First-principles data

Calculations on the (110) facet of MgHgZn<sub>2</sub>S<sub>4</sub> (space group I-4, No. 82) with DFT (r2SCAN) yield a surface energy σ of 0.56 J/m².

Calculations on the (102) facet of Co<sub>2</sub>Be (space group I4/mmm, No. 139) with DFT (r2SCAN) yield a surface energy σ of 2.65 J/m².

With DFT (r2SCAN), we obtain for the (110) facet of K<sub>2</sub>MgPb (space group Cmcm, No. 63) a surface energy σ of 0.29 J/m².

With r2SCAN+rVV10, we obtain for the (210) facet of As<sub>4</sub>Te<sub>4</sub> (space group P2<sub>1</sub>/c, No. 14) a surface energy σ of 0.21 J/m².

With DFT (r2SCAN), we obtain for the (11-22) facet of PbGe<sub>2</sub>O<sub>6</sub> (space group P-31m, No. 162) a surface energy σ of 1.29 J/m².

With r2SCAN+rVV10, we obtain for the (0001) facet of FeNb<sub>3</sub>Se<sub>8</sub> (space group P-3m1, No. 164) a surface energy σ of 0.20 J/m².

Calculations on the (101) surface of NiPd2 (space group Pnma) with DFT (r2SCAN) yield a surface energy σ of 1.76 J/m².

Calculations on the (910) surface of Na4Li7Cu3SnTe9 (space group C2221) with DFT (r2SCAN) yield a surface energy σ of 0.34 J/m².

With r2SCAN+rVV10, we obtain for the (001) facet of InGaGe<sub>2</sub>Te (space group Imma, No. 74) a surface energy σ of 0.75 J/m².

With DFT (r2SCAN), we obtain for the (112) facet of Mn<sub>4</sub>Ge (space group C2/m, No. 12) a surface energy σ of 1.12 J/m².

With DFT (r2SCAN), we obtain for the (11-21) facet of Be<sub>6</sub>AsP<sub>3</sub> (space group P-3m1, No. 164) a surface energy σ of 0.50 J/m².

Calculations on the (111) facet of Rb<sub>3</sub>AuO (space group Pnma, No. 62) with DFT (r2SCAN) (remark: perhaps lowered by a distortion) yield a surface energy σ of 0.24 J/m².

With r2SCAN+rVV10, we obtain for the (001) surface of BaAgCuSiSe4 (space group I-4) a surface energy σ of 0.45 J/m².

With DFT (r2SCAN), we obtain for the (110) surface of Mg6SbAs3 (space group Ia-3) a surface energy σ of 0.67 J/m².

With DFT (r2SCAN), we obtain for the (20-21) surface of TaFe6P4 (space group P-6m2) a surface energy σ of 1.48 J/m².

Calculations on the (110) facet of B20 AuBe with DFT (r2SCAN) yield a surface energy σ of 1.33 J/m².

Calculations on the (100) facet of Cs<sub>4</sub>Mg<sub>3</sub>F<sub>10</sub> (space group Cmce, No. 64) with DFT (r2SCAN) yield a surface energy σ of 0.40 J/m².

With DFT (r2SCAN), we obtain for the (11-26) facet of Ir<sub>3</sub>B (space group R-3c, No. 167) a surface energy σ of 2.20 J/m².

With DFT (r2SCAN), we obtain for the (10-11) surface of Bi3HfIr4O14 (space group R-3m) a surface energy σ of 1.17 J/m².

With DFT (r2SCAN), we obtain for the (210) facet of beta-MnB a surface energy σ of 2.48 J/m².

Calculations on the (310) facet of tetragonal SiS<sub>2</sub> (space group I-42d, No. 122) with DFT (r2SCAN) yield a surface energy σ of 0.69 J/m².

Calculations on the (013) facet of MnCo<sub>2</sub>B (space group Immm, No. 71) with DFT (r2SCAN) yield a surface energy σ of 1.39 J/m².

With r2SCAN+rVV10, we obtain for the (110) surface of In2BiSb (space group Cmmm) a surface energy σ of 0.27 J/m².

With r2SCAN+U, we obtain for the (001) surface of Ba2Fe3O6(O2) (space group C2) a surface energy σ of 0.71 J/m².

With DFT (r2SCAN), we obtain for the (100) facet of Sr<sub>2</sub>FeRuO<sub>6</sub> (space group C2/m, No. 12) (remark: may be polar) a surface energy σ of 1.27 J/m².

With r2SCAN+rVV10, we obtain for the (11-23) facet of Sn<sub>2</sub>TeS (space group R-3m, No. 166) (remark: perhaps lowered by a distortion) a surface energy σ of 0.34 J/m².

Calculations on the (010) facet of Ti<sub>2</sub>NiB<sub>3</sub> (space group Cmcm, No. 63) (non-spin-polarized) with DFT (r2SCAN) yield a surface energy σ of 3.02 J/m².

With DFT (r2SCAN), we obtain for the (10-1) facet of HfTi<sub>5</sub>C<sub>6</sub> (space group C2/m, No. 12) a surface energy σ of 1.77 J/m².

With DFT (r2SCAN), we obtain for the (101) facet of HoRuB<sub>2</sub> (space group Pnma, No. 62) a surface energy σ of 1.90 J/m².

Calculations on the (001) facet of TiO<sub>2</sub> (space group C2, No. 5) with DFT (r2SCAN) yield a surface energy σ of 0.47 J/m². Experimentally, TiO2 (rutile, P42/mnm) has a mean surface energy of 2.2 J/m² (anhydrous surface).

With DFT (r2SCAN), we obtain for the (013) surface of VMnB2 (space group Amm2) a surface energy σ of 3.14 J/m².

With DFT (r2SCAN), we obtain for the (001) facet of Ca<sub>3</sub>LaFe<sub>4</sub>Si<sub>4</sub> (space group P4mm, No. 99) a surface energy σ of 0.47 J/m².